Computed values

orthorhombic RhRu5 (Cmmm) by PET-OMat-S (machine-learned potential) -> cell volume per atom 13.8 A^3/atom
tetragonal Ba2GaNbO6 (P4/mmm), uniaxial [100] strain of -0.8% by MACE-MPA-0 (machine-learned potential) -> strain energy 0.585 meV/atom, uniaxial normal stress (compression negative) -1.702 GPa
orthorhombic Ca4Ga3Rh (Pmm2) by LAK -> DOS within ~0.2 eV of EF 0.533 states/eV per atom
MnPtPd2 (P4/mmm) by PBEsol -> frequency of the lowest Γ-point optical mode (negative values denote imaginary frequencies) 132.1 cm⁻¹
rhombohedral ordered Ga0.2Al0.8P0.4As0.6 (R3m), +1.8% [11-20]/[0001] shear strain by GFN1-xTB (tight binding) -> strain energy 0.595 meV/atom, τ 0.486 GPa
PtMn (P4/mmm), +1% biaxial strain in the (100) plane by HSE06 -> largest on-site spin moment 4.285 Bohr magnetons; vs experimental value: unstrained PtMn (tetragonal, P4/mmm): ordered moment = 4.3 μB (for Mn, 290 K)
wolframite-type MgWO4 (P2/c), +0.5% biaxial strain in the (001) plane by GW (G0W0 from r2SCAN) -> calculated Eg (direct) 5.440 eV; vs experimental value: unstrained MgWO4 (wolframite, P2/c): band gap = 4.06 eV (direct, optical absorption)
triclinic C2H9N5O7 (P-1) by SevenNet-0 (machine-learned potential) (remark: doubtful: it includes the strain energy of another functional's geometry) -> ΔEf -0.33 eV per atom
rhombohedral O8Sb2Sr3 (R-3m) by r2SCAN -> ΔEf -2.36 eV per atom
YScGaN3 (Imm2), at 10 GPa by LAK -> hole eff. mass (directional harmonic avg.) 0.516 m0
tetragonal SbScY (I4/mmm) by PET-OMat-S (machine-learned potential) -> ΔEf -0.85 eV per atom
cubic Cu3V (Fm-3m) by N12 (remark: without LO-TO splitting) -> highest-frequency Γ mode without LO–TO splitting 255 cm⁻¹
Nb5WC3N3 (P3m1) by r2SCAN -> calculated electronic band gap 0.00 eV
Pb3CdS4 (P-43m) by PET-OMat-S (machine-learned potential) -> cell volume per atom 33.7 A^3/atom
CdFeC2O6 (R-3) by PBEsol -> cell volume per atom 10.4 A^3/atom
monoclinic Ag5BiO5 (C2/m), +1.6% isotropic strain within the (001) plane by BLYP -> DOS within ~0.4 eV of EF 0.393 states/eV per atom
triclinic Al5CoRh2W2 (P1), P1 site ordering by HSE06 (remark: doubtful: it includes the strain energy of another functional's geometry) -> ΔEf -0.51 eV per atom
monoclinic ordered Ga0.375Al0.625N (Pm), Pm site ordering, fraction of unlike pairs = 50% by PBE0@PBE -> calculated electronic band gap 5.28 eV
Al3PAs2 (I-4m2) by HSE06 -> calculated Eg (direct) 2.537 eV, hole eff. mass (directional harmonic avg.) 0.284 m0
orthorhombic Cu4Nb3Ru5 (Pmmm) by MACE-MPA-0 (machine-learned potential) -> bulk modulus B 236 GPa
Na4LiI5 (R-3m) by r2SCAN -> hole eff. mass (directional harmonic avg.) 0.870 m0
orthorhombic BeMg5NiSe8 (Immm) by HSE06 -> calculated density 4.477 g/cc, mean nearest-neighbour distance 2.524 Å, lattice parameter a 7.344 Å, lattice constant b 7.655 Å, c-axis lattice parameter 10.83 Å, mean radius of the first coordination shell around the selenium site 2.646 Å
orthorhombic Al4LaSc (Pmma) by SCAN -> DOS within ~0.4 eV of EF 0.521 states/eV per atom
orthorhombic BaCuZn2 (Cmcm) by AM05 -> ΔEf -0.13 eV per atom
tetragonal AuBa2CoN (P4/mmm), -0.5% isotropic strain within the (001) plane by r2SCAN -> lattice parameter a 5.718 Å, c-axis lattice parameter 3.541 Å, calculated density 7.809 g/cc, mean nearest-neighbour distance 2.525 Å, minimum first-shell coordination distance d_min of N 1.771 Å, distance from nitrogen to the furthest atom in its first coordination sphere 1.771 Å
orthorhombic AgCuMn4Pt2 (C222), +3% isotropic strain within the (001) plane by AM05 -> net magnetic moment μ 0.02 μ_B/atom
tetragonal Na3O4W (I-42m) by PBEsol -> DOS within ~0.2 eV of EF 0.421 states/eV per atom
monoclinic Hf2PtS2Se4 (Cm), uniaxial [001] strain of -1% by GW (G0W0 from PBEsol) -> calculated Eg (direct) 1.581 eV
orthorhombic CuGa4PdTi2 (Amm2), at the lattice parameters of Ti2PdAuGa4 by r2SCAN -> DOS within ~0.2 eV of EF 0.616 states/eV per atom
tetragonal Au4Ca2GaZn3 (P-4m2), uniaxial [110] strain of -3% by PBEsol -> cell volume per atom 19.4 A^3/atom
tetragonal BaCuFeLuO5 (P4mm), uniaxial [110] strain of -0.75% by HSE06 (remark: not the ground state) -> largest on-site spin moment 4.142 Bohr magnetons
rock-salt TaC (Fm-3m), +1.6% uniaxial strain along [110], other dimensions held by LDA -> DOS within ~0.2 eV of EF 0.319 states/eV per atom, average electron speed at the Fermi level 9.375 10⁵ m/s